La2Pt3InSi4 (P-4m2) by r2SCAN → interband ε2 (0.5 eV) 43, interband ε2 (0.75 eV) 26, interband ε2 (1 eV) 20, interband ε2 (1.25 eV) 16, interband ε2 (1.5 eV) 14, interband ε2 (2 eV) 15